Relaxed structures from a DFT study of these cases:
- a 2-atom Sn cluster on Mo(110), with half a layer of O in threefold hollows (2×1)
- a single Sn adatom on Mo(110), with half a layer of O in threefold hollows (2×1)
- a 3-atom Sn cluster on Mo(110), with half a layer of O in threefold hollows (2×1)
- a 4-atom Sn cluster on Mo(110), with half a layer of O in threefold hollows (2×1)
- a 5-atom Sn cluster on Mo(110), with half a layer of O in threefold hollows (2×1)
- a 6-atom Sn cluster on Mo(110), with half a layer of O in threefold hollows (2×1)

They can include metastable forms and reference structures, such as a clean host or a free molecule. Learned potentials proposed many of the starting structures, and made any amorphous part.

A slab (Mo64O8Sn5), relaxed in r2SCAN+rVV10 with the first 32 atoms held:
77
Lattice="10.8912 0 0 -3.6304 10.2683 0 0 0 26.3" pbc="T T F"
Mo 0.908 1.284 2
Mo 3.63 1.284 2
Mo 6.353 1.284 2
Mo 9.076 1.284 2
Mo 0 3.851 2
Mo 2.723 3.851 2
Mo 5.446 3.851 2
Mo 8.168 3.851 2
Mo -0.908 6.418 2
Mo 1.815 6.418 2
Mo 4.538 6.418 2
Mo 7.261 6.418 2
Mo -1.815 8.985 2
Mo 0.908 8.985 2
Mo 3.63 8.985 2
Mo 6.353 8.985 2
Mo 0 0 4.223
Mo 2.723 0 4.223
Mo 5.446 0 4.223
Mo 8.168 0 4.223
Mo -0.908 2.567 4.223
Mo 1.815 2.567 4.223
Mo 4.538 2.567 4.223
Mo 7.261 2.567 4.223
Mo -1.815 5.134 4.223
Mo 0.908 5.134 4.223
Mo 3.63 5.134 4.223
Mo 6.353 5.134 4.223
Mo -2.723 7.701 4.223
Mo 0 7.701 4.223
Mo 2.723 7.701 4.223
Mo 5.446 7.701 4.223
Mo 0.917 1.305 6.45
Mo 3.628 1.302 6.437
Mo 9.073 1.313 6.423
Mo 2.704 3.866 6.426
Mo 5.448 3.859 6.446
Mo 8.155 3.874 6.432
Mo 1.797 6.435 6.444
Mo 7.255 6.433 6.422
Mo 0.907 8.996 6.44
Mo 6.337 8.996 6.416
Mo 6.354 1.305 6.484
Mo -0.011 3.869 6.493
Mo -0.93 6.426 6.494
Mo 4.52 6.414 6.461
Mo -1.816 9 6.46
Mo 3.632 8.994 6.481
Mo 10.792 0.097 8.63
Mo 9.883 2.666 8.629
Mo 3.493 5.195 8.605
Mo 5.438 7.622 8.646
Mo -0.971 10.197 8.627
Mo 5.352 0.076 8.732
Mo 1.818 2.522 8.697
Mo 7.274 2.524 8.68
Mo 4.428 2.64 8.66
Mo 6.327 5.044 8.663
Mo 0.927 5.108 8.715
Mo 8.942 5.227 8.684
Mo 0.037 7.693 8.69
Mo 2.617 7.82 8.706
Mo 8.02 7.797 8.67
Mo 4.565 10.241 8.663
O 0.41 3.472 9.823
O 4.867 5.974 9.821
O 1.355 0.907 9.876
O 6.903 0.928 9.862
O 5.89 3.431 9.85
O -1.391 8.566 9.943
O -0.471 5.999 9.961
O 4.269 8.621 9.975
Sn 3.847 1.18 11.042
Sn 6.133 9.19 11.123
Sn 7.131 6.318 11.157
Sn 1.659 8.75 11.254
Sn -0.926 7.327 11.632

A slab (Mo64O8Sn5), relaxed in r2SCAN+rVV10 with the first 32 atoms held:
77
Lattice="10.8912 0 0 -3.6304 10.2683 0 0 0 26.3" pbc="T T F"
Mo 0.908 1.284 2
Mo 3.63 1.284 2
Mo 6.353 1.284 2
Mo 9.076 1.284 2
Mo 0 3.851 2
Mo 2.723 3.851 2
Mo 5.446 3.851 2
Mo 8.168 3.851 2
Mo -0.908 6.418 2
Mo 1.815 6.418 2
Mo 4.538 6.418 2
Mo 7.261 6.418 2
Mo -1.815 8.985 2
Mo 0.908 8.985 2
Mo 3.63 8.985 2
Mo 6.353 8.985 2
Mo 0 0 4.223
Mo 2.723 0 4.223
Mo 5.446 0 4.223
Mo 8.168 0 4.223
Mo -0.908 2.567 4.223
Mo 1.815 2.567 4.223
Mo 4.538 2.567 4.223
Mo 7.261 2.567 4.223
Mo -1.815 5.134 4.223
Mo 0.908 5.134 4.223
Mo 3.63 5.134 4.223
Mo 6.353 5.134 4.223
Mo -2.723 7.701 4.223
Mo 0 7.701 4.223
Mo 2.723 7.701 4.223
Mo 5.446 7.701 4.223
Mo 3.616 1.304 6.415
Mo 9.071 1.299 6.446
Mo 0.015 3.87 6.45
Mo 2.717 3.875 6.413
Mo 8.161 3.863 6.441
Mo 1.798 6.435 6.402
Mo 7.249 6.434 6.447
Mo 0.889 8.999 6.409
Mo 0.903 1.301 6.469
Mo 6.358 1.296 6.484
Mo 5.468 3.867 6.457
Mo -0.929 6.427 6.487
Mo 4.527 6.422 6.473
Mo -1.843 8.986 6.476
Mo 3.627 8.995 6.467
Mo 6.341 8.988 6.458
Mo 4.449 2.669 8.621
Mo 3.527 5.223 8.601
Mo 8.973 5.197 8.646
Mo 2.576 7.794 8.59
Mo -0.934 10.18 8.628
Mo 5.262 0.075 8.676
Mo 10.81 0.122 8.723
Mo 1.836 2.537 8.667
Mo 7.265 2.505 8.73
Mo 9.896 2.634 8.681
Mo 0.929 5.084 8.656
Mo 6.375 5.067 8.704
Mo 5.423 7.625 8.702
Mo 0.014 7.651 8.672
Mo 8.055 7.776 8.739
Mo 4.53 10.216 8.681
O 0.525 3.525 9.842
O -0.501 6.012 9.799
O 4.928 5.969 9.823
O 5.911 3.454 9.869
O 3.972 8.52 9.914
O -1.314 8.559 9.857
O 6.747 0.787 9.963
O 1.576 0.934 9.986
Sn 3.526 1.44 11.021
Sn 6.611 8.84 11.042
Sn 9.345 1.436 11.068
Sn 2.531 9.401 11.355
Sn 4.995 9.929 13.206

A slab (Mo64O8Sn5), relaxed in r2SCAN+rVV10 with the first 32 atoms held:
77
Lattice="10.8912 0 0 -3.6304 10.2683 0 0 0 26.3" pbc="T T F"
Mo 0.908 1.284 2
Mo 3.63 1.284 2
Mo 6.353 1.284 2
Mo 9.076 1.284 2
Mo 0 3.851 2
Mo 2.723 3.851 2
Mo 5.446 3.851 2
Mo 8.168 3.851 2
Mo -0.908 6.418 2
Mo 1.815 6.418 2
Mo 4.538 6.418 2
Mo 7.261 6.418 2
Mo -1.815 8.985 2
Mo 0.908 8.985 2
Mo 3.63 8.985 2
Mo 6.353 8.985 2
Mo 0 0 4.223
Mo 2.723 0 4.223
Mo 5.446 0 4.223
Mo 8.168 0 4.223
Mo -0.908 2.567 4.223
Mo 1.815 2.567 4.223
Mo 4.538 2.567 4.223
Mo 7.261 2.567 4.223
Mo -1.815 5.134 4.223
Mo 0.908 5.134 4.223
Mo 3.63 5.134 4.223
Mo 6.353 5.134 4.223
Mo -2.723 7.701 4.223
Mo 0 7.701 4.223
Mo 2.723 7.701 4.223
Mo 5.446 7.701 4.223
Mo 3.619 1.296 6.434
Mo 6.366 1.3 6.449
Mo 9.074 1.304 6.411
Mo 8.158 3.87 6.407
Mo 7.249 6.425 6.41
Mo 0.893 8.998 6.445
Mo 6.342 9.007 6.416
Mo 0.933 1.3 6.464
Mo 5.421 3.849 6.457
Mo -0.019 3.859 6.476
Mo 2.703 3.879 6.45
Mo -0.924 6.423 6.494
Mo 1.797 6.429 6.46
Mo 4.519 6.421 6.479
Mo -1.805 9.005 6.48
Mo 3.628 9.004 6.457
Mo 4.44 2.641 8.615
Mo 9.887 2.663 8.595
Mo 6.351 5.056 8.614
Mo 5.451 7.639 8.63
Mo 4.547 10.248 8.633
Mo 5.346 0.077 8.675
Mo 10.787 0.087 8.669
Mo 1.831 2.517 8.698
Mo 7.276 2.518 8.658
Mo 0.908 5.09 8.748
Mo 3.543 5.226 8.707
Mo 8.954 5.217 8.662
Mo 2.623 7.798 8.667
Mo 8.047 7.821 8.65
Mo -0.898 10.225 8.722
Mo -0.006 7.649 8.754
O 6.857 0.933 9.835
O 0.385 3.405 9.831
O 5.85 3.415 9.801
O 1.365 0.918 9.854
O -0.58 5.962 9.875
O 5.103 5.995 9.94
O -1.432 8.583 9.879
O 4.243 8.643 9.907
Sn 2.193 6.205 11.1
Sn 7.048 6.368 11.084
Sn 1.358 9.03 11.115
Sn 5.979 9.301 11.157
Sn 3.547 8.109 12.874

A slab (Mo64O8Sn5), relaxed in RPBE with the first 32 atoms held:
77
Lattice="10.8912 0 0 -3.6304 10.2683 0 0 0 26.3" pbc="T T F"
Mo 0.908 1.284 2
Mo 3.63 1.284 2
Mo 6.353 1.284 2
Mo 9.076 1.284 2
Mo 0 3.851 2
Mo 2.723 3.851 2
Mo 5.446 3.851 2
Mo 8.168 3.851 2
Mo -0.908 6.418 2
Mo 1.815 6.418 2
Mo 4.538 6.418 2
Mo 7.261 6.418 2
Mo -1.815 8.985 2
Mo 0.908 8.985 2
Mo 3.63 8.985 2
Mo 6.353 8.985 2
Mo 0 0 4.223
Mo 2.723 0 4.223
Mo 5.446 0 4.223
Mo 8.168 0 4.223
Mo -0.908 2.567 4.223
Mo 1.815 2.567 4.223
Mo 4.538 2.567 4.223
Mo 7.261 2.567 4.223
Mo -1.815 5.134 4.223
Mo 0.908 5.134 4.223
Mo 3.63 5.134 4.223
Mo 6.353 5.134 4.223
Mo -2.723 7.701 4.223
Mo 0 7.701 4.223
Mo 2.723 7.701 4.223
Mo 5.446 7.701 4.223
Mo 0.894 1.284 6.511
Mo 3.618 1.298 6.461
Mo 6.351 1.301 6.514
Mo 9.054 1.304 6.478
Mo -0.002 3.856 6.523
Mo 2.71 3.856 6.456
Mo 5.457 3.864 6.485
Mo 8.163 3.868 6.482
Mo -0.916 6.427 6.508
Mo 1.806 6.441 6.469
Mo 4.522 6.428 6.529
Mo 7.252 6.436 6.487
Mo -1.809 8.992 6.491
Mo 0.891 9.009 6.478
Mo 6.333 8.988 6.472
Mo 3.617 9.002 6.552
Mo 10.764 0.079 8.677
Mo 4.416 2.663 8.704
Mo 0.931 5.091 8.738
Mo 6.29 5.055 8.73
Mo 3.519 5.219 8.688
Mo -0.033 7.63 8.707
Mo 8.062 7.789 8.744
Mo 5.331 0.108 8.759
Mo 1.847 2.52 8.767
Mo 7.265 2.545 8.771
Mo 9.898 2.667 8.761
Mo 8.972 5.228 8.786
Mo 5.46 7.674 8.79
Mo 2.605 7.826 8.77
Mo -0.937 10.188 8.768
Mo 4.553 10.242 8.783
O 1.238 0.833 9.949
O 0.544 3.474 9.965
O -0.366 6.021 9.966
O 4.907 6.02 9.952
O 4.094 8.599 9.967
O 6.849 0.876 10.088
O 5.838 3.427 10.068
O -1.312 8.57 10.074
Sn 7.438 6.383 11.192
Sn 0.712 8.947 11.242
Sn 3.387 1.571 11.354
Sn 8.947 3.688 11.385
Sn 6.374 2.167 11.826

A slab (Mo64O8Sn5), relaxed in PBEsol with the first 32 atoms held:
77
Lattice="10.8912 0 0 -3.6304 10.2683 0 0 0 26.3" pbc="T T F"
Mo 0.908 1.284 2
Mo 3.63 1.284 2
Mo 6.353 1.284 2
Mo 9.076 1.284 2
Mo 0 3.851 2
Mo 2.723 3.851 2
Mo 5.446 3.851 2
Mo 8.168 3.851 2
Mo -0.908 6.418 2
Mo 1.815 6.418 2
Mo 4.538 6.418 2
Mo 7.261 6.418 2
Mo -1.815 8.985 2
Mo 0.908 8.985 2
Mo 3.63 8.985 2
Mo 6.353 8.985 2
Mo 0 0 4.223
Mo 2.723 0 4.223
Mo 5.446 0 4.223
Mo 8.168 0 4.223
Mo -0.908 2.567 4.223
Mo 1.815 2.567 4.223
Mo 4.538 2.567 4.223
Mo 7.261 2.567 4.223
Mo -1.815 5.134 4.223
Mo 0.908 5.134 4.223
Mo 3.63 5.134 4.223
Mo 6.353 5.134 4.223
Mo -2.723 7.701 4.223
Mo 0 7.701 4.223
Mo 2.723 7.701 4.223
Mo 5.446 7.701 4.223
Mo 0.892 1.285 6.448
Mo 3.616 1.297 6.401
Mo 6.349 1.303 6.439
Mo 9.055 1.302 6.416
Mo 2.71 3.857 6.396
Mo 5.453 3.866 6.414
Mo 8.163 3.868 6.417
Mo -0.917 6.428 6.436
Mo 1.807 6.441 6.412
Mo 7.252 6.437 6.428
Mo -1.813 8.991 6.426
Mo 0.89 9.008 6.415
Mo 6.334 8.988 6.414
Mo -0.003 3.858 6.456
Mo 4.519 6.431 6.465
Mo 3.615 9.003 6.483
Mo 5.346 0.12 8.632
Mo 10.772 0.082 8.572
Mo 7.263 2.549 8.636
Mo 4.427 2.673 8.576
Mo 9.91 2.666 8.634
Mo 0.933 5.088 8.621
Mo 6.284 5.057 8.605
Mo 3.524 5.223 8.582
Mo -0.036 7.627 8.582
Mo 8.073 7.796 8.632
Mo -0.942 10.185 8.638
Mo 1.852 2.52 8.651
Mo 8.989 5.236 8.651
Mo 5.463 7.676 8.671
Mo 2.611 7.838 8.654
Mo 4.556 10.243 8.656
O 1.252 0.839 9.793
O 0.537 3.466 9.805
O -0.368 6.017 9.804
O 4.909 6.03 9.791
O 4.096 8.604 9.804
O 6.86 0.878 9.919
O 5.842 3.433 9.905
O -1.313 8.572 9.907
Sn 7.455 6.325 10.961
Sn 0.752 8.959 11.001
Sn 3.455 1.519 11.083
Sn 8.881 3.671 11.118
Sn 6.37 2.159 11.608

A slab (Mo64O8Sn5), relaxed in RPBE with the first 32 atoms held:
77
Lattice="10.8912 0 0 -3.6304 10.2683 0 0 0 26.3" pbc="T T F"
Mo 0.908 1.284 2
Mo 3.63 1.284 2
Mo 6.353 1.284 2
Mo 9.076 1.284 2
Mo 0 3.851 2
Mo 2.723 3.851 2
Mo 5.446 3.851 2
Mo 8.168 3.851 2
Mo -0.908 6.418 2
Mo 1.815 6.418 2
Mo 4.538 6.418 2
Mo 7.261 6.418 2
Mo -1.815 8.985 2
Mo 0.908 8.985 2
Mo 3.63 8.985 2
Mo 6.353 8.985 2
Mo 0 0 4.223
Mo 2.723 0 4.223
Mo 5.446 0 4.223
Mo 8.168 0 4.223
Mo -0.908 2.567 4.223
Mo 1.815 2.567 4.223
Mo 4.538 2.567 4.223
Mo 7.261 2.567 4.223
Mo -1.815 5.134 4.223
Mo 0.908 5.134 4.223
Mo 3.63 5.134 4.223
Mo 6.353 5.134 4.223
Mo -2.723 7.701 4.223
Mo 0 7.701 4.223
Mo 2.723 7.701 4.223
Mo 5.446 7.701 4.223
Mo 8.154 3.872 6.446
Mo 0.93 1.297 6.507
Mo 3.617 1.297 6.472
Mo 6.365 1.295 6.492
Mo 9.07 1.305 6.452
Mo -0.017 3.861 6.52
Mo 2.7 3.878 6.487
Mo 5.422 3.85 6.501
Mo -0.922 6.424 6.538
Mo 1.794 6.429 6.502
Mo 4.521 6.423 6.525
Mo 7.245 6.429 6.457
Mo -1.806 9.001 6.524
Mo 0.893 8.997 6.488
Mo 3.628 8.999 6.504
Mo 6.339 9.008 6.462
Mo 5.341 0.077 8.75
Mo 10.782 0.091 8.748
Mo 7.266 2.522 8.731
Mo 4.435 2.647 8.684
Mo 9.884 2.669 8.668
Mo 6.346 5.066 8.701
Mo 8.954 5.223 8.738
Mo 5.445 7.646 8.73
Mo 8.049 7.827 8.735
Mo 4.54 10.245 8.717
Mo 1.819 2.519 8.773
Mo 0.901 5.092 8.831
Mo 3.533 5.229 8.779
Mo -0.01 7.653 8.838
Mo 2.613 7.791 8.757
Mo -0.908 10.227 8.797
O 6.864 0.941 9.949
O 0.382 3.403 9.947
O 5.846 3.413 9.912
O 1.375 0.92 9.972
O -0.579 5.961 9.997
O -1.413 8.588 10.006
O 4.224 8.647 10.025
O 5.091 5.992 10.056
Sn 7.081 6.357 11.241
Sn 2.218 6.174 11.268
Sn 1.401 9.085 11.279
Sn 5.984 9.344 11.33
Sn 3.51 8.074 13.191

A slab (Mo64O8Sn5), relaxed in PBEsol with the first 32 atoms held:
77
Lattice="10.8912 0 0 -3.6304 10.2683 0 0 0 26.3" pbc="T T F"
Mo 0.908 1.284 2
Mo 3.63 1.284 2
Mo 6.353 1.284 2
Mo 9.076 1.284 2
Mo 0 3.851 2
Mo 2.723 3.851 2
Mo 5.446 3.851 2
Mo 8.168 3.851 2
Mo -0.908 6.418 2
Mo 1.815 6.418 2
Mo 4.538 6.418 2
Mo 7.261 6.418 2
Mo -1.815 8.985 2
Mo 0.908 8.985 2
Mo 3.63 8.985 2
Mo 6.353 8.985 2
Mo 0 0 4.223
Mo 2.723 0 4.223
Mo 5.446 0 4.223
Mo 8.168 0 4.223
Mo -0.908 2.567 4.223
Mo 1.815 2.567 4.223
Mo 4.538 2.567 4.223
Mo 7.261 2.567 4.223
Mo -1.815 5.134 4.223
Mo 0.908 5.134 4.223
Mo 3.63 5.134 4.223
Mo 6.353 5.134 4.223
Mo -2.723 7.701 4.223
Mo 0 7.701 4.223
Mo 2.723 7.701 4.223
Mo 5.446 7.701 4.223
Mo 0.923 1.304 6.433
Mo 3.618 1.301 6.408
Mo 6.364 1.301 6.432
Mo 9.071 1.304 6.398
Mo -0.026 3.856 6.449
Mo 2.704 3.876 6.419
Mo 5.418 3.852 6.439
Mo 8.154 3.869 6.403
Mo 1.792 6.427 6.428
Mo 7.238 6.428 6.404
Mo -1.807 9.004 6.449
Mo 0.89 9.001 6.419
Mo 3.639 9.005 6.446
Mo 6.341 9.003 6.41
Mo -0.925 6.42 6.465
Mo 4.513 6.432 6.468
Mo 5.36 0.102 8.611
Mo 10.808 0.108 8.604
Mo 1.825 2.531 8.632
Mo 7.258 2.513 8.627
Mo 4.445 2.656 8.576
Mo 9.888 2.65 8.577
Mo 6.317 5.068 8.598
Mo 8.947 5.224 8.624
Mo 2.603 7.816 8.63
Mo 8.063 7.819 8.62
Mo 4.547 10.263 8.623
Mo 0.892 5.084 8.682
Mo 3.532 5.243 8.651
Mo -0.038 7.627 8.666
Mo 5.45 7.646 8.654
Mo -0.89 10.232 8.667
O 1.407 0.942 9.799
O 6.852 0.911 9.818
O 0.392 3.407 9.78
O 5.855 3.417 9.771
O -0.551 5.964 9.829
O -1.37 8.593 9.848
O 4.108 8.619 9.832
O 5.014 6.002 9.874
Sn 2.091 6.233 11.032
Sn 7.33 6.259 11.007
Sn 1.026 9.087 11.047
Sn 6.76 9.131 11.095
Sn 3.871 8.478 11.959

A slab (Mo64O8Sn6), relaxed in r2SCAN+rVV10 with the first 32 atoms held:
78
Lattice="10.8912 0 0 -3.6304 10.2683 0 0 0 26.3" pbc="T T F"
Mo 0.908 1.284 2
Mo 3.63 1.284 2
Mo 6.353 1.284 2
Mo 9.076 1.284 2
Mo 0 3.851 2
Mo 2.723 3.851 2
Mo 5.446 3.851 2
Mo 8.168 3.851 2
Mo -0.908 6.418 2
Mo 1.815 6.418 2
Mo 4.538 6.418 2
Mo 7.261 6.418 2
Mo -1.815 8.985 2
Mo 0.908 8.985 2
Mo 3.63 8.985 2
Mo 6.353 8.985 2
Mo 0 0 4.223
Mo 2.723 0 4.223
Mo 5.446 0 4.223
Mo 8.168 0 4.223
Mo -0.908 2.567 4.223
Mo 1.815 2.567 4.223
Mo 4.538 2.567 4.223
Mo 7.261 2.567 4.223
Mo -1.815 5.134 4.223
Mo 0.908 5.134 4.223
Mo 3.63 5.134 4.223
Mo 6.353 5.134 4.223
Mo -2.723 7.701 4.223
Mo 0 7.701 4.223
Mo 2.723 7.701 4.223
Mo 5.446 7.701 4.223
Mo 3.62 1.297 6.418
Mo 2.709 3.868 6.426
Mo 8.17 3.862 6.449
Mo 1.814 6.446 6.418
Mo 4.545 6.434 6.444
Mo 7.254 6.438 6.433
Mo -1.817 8.993 6.448
Mo 0.896 9.003 6.421
Mo 6.338 9.001 6.428
Mo 0.888 1.291 6.465
Mo 6.335 1.292 6.492
Mo 9.062 1.305 6.454
Mo 0.008 3.871 6.475
Mo 5.445 3.863 6.451
Mo -0.906 6.437 6.483
Mo 3.614 9.005 6.479
Mo 1.805 2.478 8.645
Mo 6.306 5.041 8.632
Mo 3.55 5.258 8.637
Mo 2.624 7.791 8.615
Mo -0.931 10.171 8.645
Mo 5.288 0.084 8.679
Mo 10.769 0.067 8.658
Mo 7.28 2.556 8.699
Mo 4.39 2.658 8.673
Mo 9.872 2.688 8.736
Mo 0.937 5.107 8.663
Mo 8.968 5.21 8.741
Mo 0.009 7.646 8.679
Mo 5.448 7.668 8.681
Mo 8.061 7.784 8.65
Mo 4.519 10.21 8.707
O 4.027 8.561 9.834
O 1.357 0.84 9.875
O 5.076 6.04 9.937
O -0.38 6.053 9.858
O -1.377 8.548 9.853
O 6.726 0.845 9.951
O 5.875 3.419 9.96
O 0.678 3.507 9.986
Sn 9.57 0.968 11.102
Sn 2.572 4.068 11.095
Sn 7.08 6.518 11.052
Sn 3.492 1.165 11.174
Sn 8.901 3.777 11.309
Sn 6.38 2.178 11.672

A slab (Mo64O8Sn6), relaxed in r2SCAN+rVV10 with the first 32 atoms held:
78
Lattice="10.8912 0 0 -3.6304 10.2683 0 0 0 26.3" pbc="T T F"
Mo 0.908 1.284 2
Mo 3.63 1.284 2
Mo 6.353 1.284 2
Mo 9.076 1.284 2
Mo 0 3.851 2
Mo 2.723 3.851 2
Mo 5.446 3.851 2
Mo 8.168 3.851 2
Mo -0.908 6.418 2
Mo 1.815 6.418 2
Mo 4.538 6.418 2
Mo 7.261 6.418 2
Mo -1.815 8.985 2
Mo 0.908 8.985 2
Mo 3.63 8.985 2
Mo 6.353 8.985 2
Mo 0 0 4.223
Mo 2.723 0 4.223
Mo 5.446 0 4.223
Mo 8.168 0 4.223
Mo -0.908 2.567 4.223
Mo 1.815 2.567 4.223
Mo 4.538 2.567 4.223
Mo 7.261 2.567 4.223
Mo -1.815 5.134 4.223
Mo 0.908 5.134 4.223
Mo 3.63 5.134 4.223
Mo 6.353 5.134 4.223
Mo -2.723 7.701 4.223
Mo 0 7.701 4.223
Mo 2.723 7.701 4.223
Mo 5.446 7.701 4.223
Mo 3.623 1.304 6.434
Mo 9.073 1.305 6.423
Mo 0.009 3.868 6.444
Mo 2.721 3.869 6.435
Mo 8.166 3.873 6.424
Mo 1.798 6.444 6.44
Mo 7.258 6.437 6.419
Mo 0.899 8.996 6.444
Mo 6.345 8.999 6.43
Mo 0.907 1.304 6.475
Mo 6.35 1.303 6.472
Mo 5.451 3.875 6.462
Mo -0.921 6.433 6.494
Mo 4.512 6.42 6.474
Mo -1.837 8.992 6.477
Mo 3.631 9.004 6.455
Mo 7.252 2.542 8.642
Mo 8.962 5.226 8.623
Mo 5.421 7.592 8.607
Mo -0.947 10.172 8.636
Mo 4.51 10.198 8.609
Mo 5.298 0.099 8.736
Mo 10.78 0.122 8.723
Mo 1.82 2.528 8.675
Mo 9.885 2.633 8.667
Mo 4.434 2.654 8.671
Mo 0.875 5.041 8.663
Mo 6.369 5.073 8.673
Mo 3.514 5.221 8.687
Mo 0.007 7.66 8.723
Mo 2.6 7.828 8.686
Mo 8.028 7.786 8.711
O 5.907 3.471 9.847
O 4.995 5.973 9.839
O 6.93 0.934 9.919
O 0.466 3.448 9.858
O -0.542 5.99 9.853
O -1.375 8.549 9.867
O 4.223 8.584 9.909
O 1.51 0.902 9.968
Sn 6.271 8.889 11.029
Sn 3.537 1.321 11.091
Sn 8.85 1.537 11.074
Sn 2.002 6.215 11.062
Sn 1.779 9.098 11.325
Sn 4.213 9.782 13.046

A slab (Mo64O8Sn6), relaxed in r2SCAN+rVV10 with the first 32 atoms held:
78
Lattice="10.8912 0 0 -3.6304 10.2683 0 0 0 26.3" pbc="T T F"
Mo 0.908 1.284 2
Mo 3.63 1.284 2
Mo 6.353 1.284 2
Mo 9.076 1.284 2
Mo 0 3.851 2
Mo 2.723 3.851 2
Mo 5.446 3.851 2
Mo 8.168 3.851 2
Mo -0.908 6.418 2
Mo 1.815 6.418 2
Mo 4.538 6.418 2
Mo 7.261 6.418 2
Mo -1.815 8.985 2
Mo 0.908 8.985 2
Mo 3.63 8.985 2
Mo 6.353 8.985 2
Mo 0 0 4.223
Mo 2.723 0 4.223
Mo 5.446 0 4.223
Mo 8.168 0 4.223
Mo -0.908 2.567 4.223
Mo 1.815 2.567 4.223
Mo 4.538 2.567 4.223
Mo 7.261 2.567 4.223
Mo -1.815 5.134 4.223
Mo 0.908 5.134 4.223
Mo 3.63 5.134 4.223
Mo 6.353 5.134 4.223
Mo -2.723 7.701 4.223
Mo 0 7.701 4.223
Mo 2.723 7.701 4.223
Mo 5.446 7.701 4.223
Mo 3.652 1.27 6.439
Mo 6.342 1.282 6.441
Mo 5.437 3.857 6.448
Mo 4.537 6.414 6.436
Mo 7.256 6.411 6.439
Mo -1.786 8.975 6.428
Mo 0.947 8.972 6.447
Mo 3.644 8.98 6.417
Mo 6.346 8.978 6.447
Mo 0.916 1.269 6.456
Mo 9.06 1.268 6.476
Mo 0.019 3.823 6.474
Mo 2.754 3.829 6.459
Mo 8.162 3.848 6.466
Mo -0.867 6.395 6.463
Mo 1.854 6.397 6.473
Mo -2.605 7.669 8.603
Mo 2.782 7.712 8.632
Mo 5.471 7.841 8.649
Mo -0.852 10.072 8.65
Mo -3.545 10.248 8.646
Mo 1.846 10.21 8.595
Mo 8.136 0.11 8.685
Mo 1.882 2.336 8.696
Mo -0.847 2.535 8.692
Mo 4.594 2.584 8.682
Mo 7.255 2.696 8.675
Mo 0.995 4.895 8.702
Mo -1.756 5.099 8.698
Mo 3.702 5.122 8.72
Mo 6.392 5.291 8.665
Mo 0.091 7.546 8.681
O 0.403 1.563 9.908
O 8.506 1.71 9.863
O -0.49 4.157 9.905
O 7.668 4.325 9.916
O -1.35 6.757 9.869
O 6.879 7.008 9.96
O -2.362 9.232 9.982
O 5.87 9.469 9.973
Sn 3.873 0.977 10.94
Sn 1.517 6.663 11.002
Sn 2.521 3.758 11.065
Sn 4.376 6.645 11.126
Sn 5.581 3.78 11.215
Sn 7.035 8.55 11.526

A slab (Mo64O8Sn6), relaxed in RPBE with the first 32 atoms held:
78
Lattice="10.8912 0 0 -3.6304 10.2683 0 0 0 26.3" pbc="T T F"
Mo 0.908 1.284 2
Mo 3.63 1.284 2
Mo 6.353 1.284 2
Mo 9.076 1.284 2
Mo 0 3.851 2
Mo 2.723 3.851 2
Mo 5.446 3.851 2
Mo 8.168 3.851 2
Mo -0.908 6.418 2
Mo 1.815 6.418 2
Mo 4.538 6.418 2
Mo 7.261 6.418 2
Mo -1.815 8.985 2
Mo 0.908 8.985 2
Mo 3.63 8.985 2
Mo 6.353 8.985 2
Mo 0 0 4.223
Mo 2.723 0 4.223
Mo 5.446 0 4.223
Mo 8.168 0 4.223
Mo -0.908 2.567 4.223
Mo 1.815 2.567 4.223
Mo 4.538 2.567 4.223
Mo 7.261 2.567 4.223
Mo -1.815 5.134 4.223
Mo 0.908 5.134 4.223
Mo 3.63 5.134 4.223
Mo 6.353 5.134 4.223
Mo -2.723 7.701 4.223
Mo 0 7.701 4.223
Mo 2.723 7.701 4.223
Mo 5.446 7.701 4.223
Mo 0.89 1.29 6.509
Mo 3.616 1.3 6.462
Mo 6.336 1.292 6.536
Mo 9.06 1.305 6.498
Mo 0.005 3.864 6.524
Mo 2.708 3.865 6.469
Mo 5.444 3.862 6.495
Mo 8.167 3.863 6.497
Mo -0.905 6.432 6.528
Mo 1.809 6.444 6.453
Mo 4.548 6.434 6.482
Mo 7.252 6.438 6.475
Mo -1.817 8.992 6.489
Mo 0.891 9.005 6.458
Mo 3.614 9.002 6.52
Mo 6.336 9.002 6.466
Mo 10.76 0.068 8.734
Mo 1.799 2.487 8.734
Mo 6.304 5.05 8.722
Mo 0.933 5.103 8.748
Mo 3.544 5.253 8.705
Mo 2.619 7.795 8.679
Mo 8.063 7.791 8.719
Mo -0.937 10.18 8.73
Mo 5.288 0.09 8.752
Mo 7.262 2.554 8.78
Mo 4.393 2.661 8.761
Mo 9.854 2.678 8.835
Mo 8.965 5.206 8.825
Mo -0.002 7.646 8.751
Mo 5.441 7.663 8.764
Mo 4.513 10.214 8.784
O 4.019 8.553 9.942
O 1.342 0.839 9.986
O 5.064 6.043 10.044
O -0.364 6.06 9.978
O -1.367 8.551 9.969
O 6.73 0.836 10.061
O 5.885 3.424 10.081
O 0.675 3.514 10.105
Sn 2.628 4.101 11.24
Sn 7.167 6.535 11.19
Sn 9.573 0.897 11.282
Sn 3.515 1.132 11.345
Sn 8.971 3.792 11.483
Sn 6.422 2.161 11.87
